Calculated properties

| formula | case | theory | remark | change in adsorption energy relative to the clean surface (positive = weaker binding) [eV] |
|---|---|---|---|---|
| CH₃CH₂O adsorbate on Mo(110) precovered with acetylacetonate (acac) at an areal density of 2.3 nm⁻² | 1.75 nm² cell, acac: acetylacetonate | RPBE//rev-vdW-DF2 | the same calculation in rev-vdW-DF2 missed its lab check on clean surfaces; the layer has a lower arrangement that the search missed; the clean surface's cell may differ in width | 0.50 |
| Ru(CH3)Cp(CO)2 adsorbed on Ru(0001) precovered with 10.1 H per nm² | 1.59 nm² surface supercell | r2SCAN+rVV10//rev-vdW-DF2 | the same calculation in rev-vdW-DF2 missed its lab check on clean surfaces; it may split as it lands; the search may have missed a lower arrangement of the layer | 0.36 |
| CH₂OH adsorbate on the Ir(111) slab with a pre-existing adlayer of 1.9 Cp rings/nm² | 1.61 nm² surface supercell | r2SCAN+rVV10//rev-vdW-DF2 | the same calculation in rev-vdW-DF2 missed its lab check on clean surfaces; the layer has a lower arrangement that the search missed; the clean surface's cell may differ in width | 0.19 |
| CH₃CH₂OH adsorbate on the Rh(111) slab with a pre-existing adlayer of 1.9 Cp rings/nm² | 1.57 nm² surface supercell | optB88-vdW//rev-vdW-DF2 | the same calculation in rev-vdW-DF2 missed its lab check on clean surfaces; the clean surface's cell may differ in width; it binds differently on the clean surface | 0.10 |